PET-OMat-S (machine-learned potential) predicts that a Ni1 Pd1 Y4(001) slab (C2/c) (7.7 Å film) has a γ_surf of 0.9 J/m². r2SCAN+D3(BJ)-ATM predicts that La2Au6Al (P-3m1) has a near-Fermi-level density of states (DOS, window half-width ≈ 0.4 eV) of 0.435 states/eV per atom. r2SCAN meta-GGA gives an In3 Ir2 Sc3(10-10) slab (P-62m) (6.4 Å film) an avg. NN distance rNN of 2.680 Å, a slab thickness between the outermost nuclei of 5.128 Å and a smallest interatomic separation of 2.588 Å. PET-OMat-S (machine-learned potential) predicts that Ta2RhCo (Pmmm) has a volume per atom of 15 Å3/atom. r2SCAN meta-GGA gives Ba1 F5 I1 Pb2 (P4/nmm) a lattice constant a of 6.050 Å and a cell length c of 10.01 Å. HSEsol gives a B2 Ga1 P2 Sb1(11-20) slab (P3m1) (3.6 Å film) an ionization energy of 5.8 eV. r2SCAN meta-GGA predicts that Ca2PdZn7 (C222) has a lattice constant a of 5.794 Å, a cell length b of 5.822 Å and a cell length c of 10.91 Å. DFT (PBEsol) gives palladium at the calcium position (PdCa) in rock-salt calcia (Fm-3m) (1 in 16) a calculated largest Eg near the Fermi energy of 1.851 eV and a calculated highest occupied to lowest unoccupied eigenvalue gap of 0.619 eV. As measured, undoped CaO (NaCl type, Fm-3m) has a band gap of 7.0 eV (approximate value). HSE06 hybrid DFT predicts that a Mg1 O6 Sc2 Sn1(10-10) slab (P-3m1) (5.8 Å film) has an avg. NN distance rNN of 2.014 Å, a slab thickness between the outermost nuclei of 4.661 Å and a smallest interatomic separation of 1.861 Å. DFT-LDA predicts that cadmium at the antimony position (CdSb) in As2 Sb1 Sn1 (R3m) (1 in 7) (remark: doubtful: it includes the strain energy of another functional's geometry) has a substitution energy E_sub of -0.2 eV. optB88-vdW gives Hf1 S2 Sn1 Te2 (P-3m1) (remark: doubtful) a near-Fermi-level density of states (DOS, window half-width ≈ 0.4 eV) of 0.216 states/eV per atom. SOGGA predicts that Sc substituting for Ti (next to 12 Nb and 2 Ti) in Ti3Nb13 (Amm2) (1 in 6) has a near-Fermi-level density of states (DOS, window half-width ≈ 0.4 eV) of 1.482 states/eV per atom. PBEsol+D3 predicts that germanium at the gallium position (GeGa) in chalcopyrite copper gallium ditelluride (1 in 8) has a calculated highest occupied to lowest unoccupied eigenvalue gap of 0.000 eV. HSE06 hybrid DFT predicts that neutral interstitial gallium (Ga(i)) in Al1 Ga3 N1 P3 (P3m1) (32-atom cell) (remark: doubtful) has a net magnetic moment of the simulation cell (spin only) of 0.500 μ_B and a largest local magnetic moment (spin contribution) of 0.152 μ_B. r2SCAN meta-GGA gives selenium at the oxygen position (SeO) in Ba1 La1 O1 (P4/nmm) (1 in 8) (remark: doubtful: a reported test of magnetic order or of stability may not show what is said of it) a near-Fermi-level density of states (DOS, window half-width ≈ 0.4 eV) of 1.006 states/eV per atom. r2SCAN meta-GGA gives Ta3SiGe4 (P-43m) a calculated band gap Eg of 0.0 eV. DFT (PBEsol) gives Np2 Se5 (P4_2/nmc) a near-Fermi-level density of states (DOS, window half-width ≈ 0.4 eV) of 1.786 states/eV per atom, a spin polarization near the Fermi level of 92.12 % and a largest local magnetic moment (spin contribution) of 3.250 μ_B. DFT (PBEsol) predicts that the (0001) surface of rhombohedral Ni3Se2 (R32) (14.2 Å film) has a workfunction of 5.2 eV. HSE06 hybrid DFT predicts that As1 B1 Nb2 (P6_3/mmc) has a near-Fermi-level density of states (DOS, window half-width ≈ 0.4 eV) of 0.232 states/eV per atom. r2SCAN meta-GGA gives Au5 In1 Sn6 (P-3m1) a near-Fermi-level density of states (DOS, window half-width ≈ 0.4 eV) of 0.391 states/eV per atom. DFT (PBEsol) predicts that Hg3 Mg1 Se1 Te3 (Pmm2) has a calculated density of 6.940 g/cc, an avg. NN distance rNN of 2.725 Å, a lattice constant a of 4.531 Å, a cell length b of 9.026 Å, a cell length c of 6.364 Å and an average bond length from Hg to its 4 closest atoms of 2.791 Å. HSE06 hybrid DFT predicts that Cd1 Se3 Te3 Zn5 (Cm) has a calculated largest Eg near the Fermi energy of 1.849 eV and a calculated highest occupied to lowest unoccupied eigenvalue gap of 1.849 eV. r2SCAN meta-GGA predicts that indium at the aluminum position (InAl) in Al1 Cu1 Te4 Zn2 (I-42m) (1 in 5) has a substitution energy E_sub of 0.3 eV. DFT (PBEsol) gives a Ca1 Rh1 Zn1(010) slab (Pnma) (8.7 Å film) a workfunction of 3.5 eV.